Calculated properties

HSE06 predicts that triclinic CdBe7Si8As4P12 (space group P1) has a total magnetic moment per atom of 0.00 μB/atom. r²SCAN gives cubic GaNiV6 (space group Pm-3) a ΔEf of -0.19 eV/atom. r²SCAN gives rhombohedral Pb8Te (space group R-3m) a total magnetic moment per atom of 0.00 μB/atom. DD-r2SCANH with spin-orbit coupling gives chalcopyrite ZnGeP2 a difference between the lowest direct and fundamental band gaps (E_dir − Eg) in DD-r2SCANH of 0.18 eV. r2SCAN+rVV10 gives orthorhombic Bi2La3Te (space group Immm) a ΔEf of -1.51 eV/atom. r²SCAN predicts that Pd4Au3Al (space group I4/mmm) has a modulus of rigidity of 44 GPa and a Young's modulus (Y) of 120 GPa. r2SCAN+rVV10 predicts that orthorhombic Bi2Sr3O (space group Cmcm) has an elongation of the Wulff polyhedron of 1.02, a flatness of the Wulff construction of 1.185, a fraction of the Wulff shape covered by the predominant {hkl} family of 21 %, a surface energy weighted by Wulff facet area fractions of 0.67 J m-2, a formation energy E_f of 5 nm NPs of -1.502 eV/atom and a Wulff shape sphericity Ψ of 0.95. rev-vdW-DF2 predicts that GeSiSe3 (space group C2/m) has a volume of 25.0 Å³ per atom. RPBE gives rhombohedral TaHfC2(10-14) (space group R-3m) a RPBE adsorption energy of O of 0.291 eV. r²SCAN predicts that cubic GaIrNb6 (space group Pm-3) has a total magnetic moment per atom of 0.00 μB/atom. an optimally tuned hybrid (PBE-based, with a spin-orbit correction) gives monoclinic ordered Sr0.2Ca0.8O (space group C2/m) a theoretical band gap indirectness (E_dir − Eg) from the optimally tuned hybrid of 0.33 eV. HSE06 predicts that orthorhombic MoBa3N4 (space group Pbca) has a ΔEf of -0.90 eV/atom. r²SCAN predicts that rhombohedral Bi16AcGd15O48 (space group R3) (remark: the magnetic order is undecided) has a total magnetic moment per atom of 0.09 μB/atom. r2SCAN+rVV10 predicts that tetragonal Al2Lu6C(2 0 1) (space group P4/mmm) has a specific surface energy of 1.55 J m-2. RPBE predicts that the (001) surface of Hf4C3 (space group C2/c) has a RPBE adsorption energy of O of -2.82 eV. r²SCAN gives Fe3In2 (space group R-3m) a ΔEf of 0.12 eV/atom. r²SCAN gives monoclinic BiBaO3 (space group C2/m) a total magnetic moment per atom of 0.00 μB/atom. r²SCAN gives the (31-1) surface of Ta2NiSi2 (space group C2/m) (no spin) a work function φ of 4.53 eV. r²SCAN gives orthorhombic ZrRa2S4(0 0 1) (space group Pnma) a VBM depth below vacuum of 4.90 eV. r2SCAN+rVV10 predicts that CsErCdTe3 (space group Cmcm) has an elongation of the Wulff polyhedron of 1.05, a flatness of the Wulff construction of 1.583, a fraction of the Wulff shape covered by the predominant {hkl} family of 30 %, a surface energy weighted by Wulff facet area fractions of 0.39 J m-2, a formation energy E_f of 5 nm NPs of -1.167 eV/atom and a Wulff shape sphericity Ψ of 0.88. r²SCAN predicts that orthorhombic Co2Tm3Si3 (space group Cmcm) (remark: 4f moments left out) has a total magnetic moment per atom of 0.00 μB/atom. r²SCAN predicts that cubic OsTcV2(3 1 1) (space group Fm-3m) has a work function φ of 4.06 eV. r²SCAN predicts that monoclinic WTa5 (space group C2/m) has a volume of 17.6 Å³ per atom. r²SCAN gives the (10-12) surface of CaLaNi2Si2 (space group P-3m1) a r2SCAN-calculated energy of nondissociative adsorption of NH3 of -0.80 eV. r²SCAN gives RbNa2NbO4 (space group P21/m) a volume of 17.1 Å³ per atom. the study of a defect (r2SCAN, against HSE06's band edges) predicts that an iron atom occupying a silicon lattice site in 4H-SiC (space group P6_3mc) has a mid-gap defect formation energy in the most favourable chemical-potential limit of 3.16 eV and a ΔHf of the defect at EF = E_VBM + Eg/2 on its energetically preferred site, in its most favorable growth limit of 3.16 eV. r²SCAN gives orthorhombic Mo2ZnO4(1 1 0) (space group Ima2) (remark: on (110), N next to Mo, H to O) an E_ads(dissociated NH3, adjacent fragments, r2SCAN) of -1.11 eV. r²SCAN gives monoclinic VTaC (space group P2_1/m) a volume of 12.4 Å³ per atom. r2SCAN0 gives Mg15MnSi8O32 (space group R-3m) (remark: the magnetic order is undecided) a total magnetic moment per atom of 0.09 μB/atom. HSE06 predicts that CdC6O4N2H2 (space group P21/c) has a theoretical bandgap energy of 3.62 eV. r²SCAN gives triclinic RuHg7Ag16Si8O32 (space group P1) (remark: the magnetic order is undecided) a maximum atomic magnetic moment μ_max of 1.71 Bohr magnetons, a saturation magnetic polarisation Js of 0.04 T, a magnitude of the spin polarisation P at the Fermi energy of 1 % and a FM stabilisation energy against the most favourable competing order of 0.0 meV per magnetic atom. r²SCAN gives the (101) surface of TaSi15C16 (space group Cm) a specific surface energy of 2.30 J m-2.